Within HSE06@PBE, a neutral O vacancy defect in α-cristobalite O₂Si (space group No. 92) (cell size N_atoms = 24) is found to have a theoretical maximum gap around the Fermi energy of 7.102 eV and a theoretical E_LUMO − E_HOMO of 7.102 eV. Experiment gives undoped O2Si (quartz, P3121) a band gap of 9.0 eV (approximate).
Within DFT (LDA), a rutile HfO₂(001) slab (space group No. 136) (8.0 Å thin film) (remark: doubtful: it includes the strain energy of another functional's geometry) is found to have a surface energy per unit area of 2.32 J/m².
an orthorhombic Ni₃Ru(100) slab (space group No. 59) (4.1 Å thin film) was studied in DFT-PBE, where its workfunction equals 4.84 eV.
trigonal GaIn₃Se₄ (space group No. 156) was studied in PBE+D4, where its theoretical maximum gap around the Fermi energy equals 0.353 eV and its theoretical E_LUMO − E_HOMO equals 0.353 eV.